Computed values

A H substitutional (H<sub>Ge</sub>) in diamond-cubic germanium (Fd-3m) (relaxed off-site H, interstitial–vacancy-like configuration, defect charge -3) was studied in DFT-HSE06 (remark: rough, as its electronic state depends on the k-points; rough, as an atom is too loosely held to be harmonic), where its on-site force constant of H along the softest direction equals 0.7 eV/Å², its on-site force constant of H along the intermediate principal axis equals 0.7 eV/Å² and its largest eigenvalue of the on-site force-constant matrix of H equals 14.2 eV/Å². Within rev-vdW-DF2 with HSE06 band edges, a Ti atom occupying a Hf lattice site (Ti<sub>Hf</sub>) in monoclinic hafnium(IV) oxide (μ<sub>i</sub> = μ<sub>i</sub>(pure element) for every species) (remark: not checked against measurements) is found to have a formation energy for E<sub>F</sub> in the middle of the band gap of 1.65 eV and a most stable charge state with the Fermi level at midgap of 0.00 e. The reaction Ru(dmbd)(CO)3 → Ru(dmbd)(CO)2* + CO (Ru(dmbd)(CO)3 = tricarbonyl(2,3-dimethylbutadiene)ruthenium) at a full inhibitor layer of acetic acid (bound by AcOH + OH* → C2H3O2* + H2O; 3.4 per nm²), less one molecule per cell, on amorphous SiO<sub>2</sub> surface with an OH density of 4.1 nm⁻² (1.45 nm² surface unit cell, gas-phase pressure of 10 Pa) was studied in transition-state theory on rev-vdW-DF2//r²SCAN+rVV10 (remark: not checked against measurements; one patch of a glass that a learned potential made; the slab has a lower form; with estimated vibrations), where its log10(net TOF / s⁻¹) at 150 °C, without competing reactions equals -16.1, its log10(net TOF / s⁻¹) at 250 °C, without competing reactions equals -13.4 and its log10(net TOF / s⁻¹) at 350 °C, without competing reactions equals -11.5. Within DD-PBE0, interstitial O in amorphous In-Ga oxide (In:Ga = 1:5) (at a site where it rests at charge 0 as a peroxide ion, with O bonded to Ga at 1.97 Å, Ga at 2.01 Å, and O bonded to Ga at 1.95 Å, In at 2.23 Å, Fermi level at the conduction band minimum, against ½O2) (remark: a learned potential made the glass; not checked against measurements, and a related check on crystals missed; a single hole may be bound too weakly; one site in one model) is found to have an E^f (q = -1) of -0.15 eV. An O atom (bonded to 1 Ga and 2 Zn at 1.82 to 1.99 Å) (the higher in coupling of 2 such) in amorphous gallium-zinc oxide (2:1 Ga:Zn) (defect-free, melt-quenched sample 1) was studied in r²SCAN with semicore states (remark: such values missed their lab check; a learned potential made the glass), where its electric quadrupole coupling constant C_Q of the O-17 nucleus equals 4.27 MHz. An In atom (neighbours O at 2.07, 2.12, 2.14, 2.19 and 2.33 Å; nearest metal Ga at 3.00 Å; 2.27 Å from the defect) at an O vacancy (charge +1; the missing O was bonded to 2 In and 2 Zn; nearest metals In at 1.9 Å, In at 2.3 Å, Zn at 2.3 Å, Zn at 2.4 Å and Zn at 3.4 Å) in amorphous In-Ga-Zn oxide (In:Ga:Zn = 1:3:2) was studied in LAK on r²SCAN geometries (remark: a learned potential made the glass; this form is never the stable one in HSE06), where its site-projected s spin magnetisation (PAW sphere) equals 0.007 electrons, its p-orbital spin population in the atom's PAW sphere equals -0.001 electrons and its local d spin magnetization in the PAW sphere equals 0.001 electrons. Within ωB97X-D3(BJ), gaseous SnFI2⁻ (singlet, anion of: fluorodiiodotin) is found to have a ZPE correction of 0.072 eV. Migration of the Ar interstitial in c-diindium trioxide (path: the lowest for long-range travel, charge 0) was studied in DFT-r2SCAN (remark: not checked against measurements), where its migration energy barrier equals 2.64 eV, its migration volume (positive if pressure raises the barrier) equals 1.3 Å³, its strain derivative of the migration barrier for biaxial strain in the (001) plane (tensile positive), minimum over orientations equals -123 meV/%, its biaxial strain sensitivity of the activation energy for migration, (001) plane, tension positive, signed maximum over orientations equals 86 meV/%, its minimum strain derivative of the migration barrier over orientations, uniaxial stress along [110] (tensile strain positive) equals -68 meV/% and its maximum strain derivative of the migration barrier over orientations, uniaxial stress along [110] (tensile strain positive) equals 114 meV/%.